First-principles data

Si substituting for Co at the coincidence interface of B20 CoSi(001) with two sheets of graphene, 1 antisite per 0.77 nm² of interface, 4:15 coincidence of surface cells, twist angle 15°, in-plane strains of 0.8% and -3% in graphene | r2SCAN+rVV10 (remark: not checked against measurements; an idealized interface, with no sites tried inside the graphene; may not be fully relaxed; the host has moments that may be an artifact; the interface was relaxed in a higher electronic state) | ΔE_seg for the lowest-energy segregation site, bulk CoSi substitutional reference (negative = attractive) -2.35 eV